DFT results

| Formula | Case | Functional | Remark | Result |
|---|---|---|---|---|
| CH3CHCH/Ru(0001) | - | optB88-vdW//rev-vdW-DF2 | the same calculation in rev-vdW-DF2 missed its lab check | formation energy referenced to gas-phase CH4 and H2 1.73 eV |
| oxygen interstitial in low-density a-InGaZnO4 with a density of 5.53 g cm⁻³ | peroxide dumbbell when relaxed at charge 0, O–Zn 1.96 Å and O–In 2.13 Å at one end, O–In 2.18/2.24/2.33 Å at the other, εF at CBM, vs. ½O2 | DD-PBE0 | a learned potential made the glass; not checked against measurements, and a related check on crystals missed; one site in one model | formation energy in charge state 0 0.49 eV |
| CHCHCCH/Rh(111) | - | r2SCAN+rVV10//rev-vdW-DF2 | the same calculation in rev-vdW-DF2 missed its lab check; the slab's lower magnetic state isn't used | formation energy referenced to gas-phase CH4 and H2 4.16 eV |
| cyclic CH2CHCHCHCHCH adsorbed on the Mo(111) surface | - | optB88-vdW//rev-vdW-DF2 | the same calculation in rev-vdW-DF2 missed its lab check | formation energy referenced to gas-phase CH4 and H2 4.47 eV |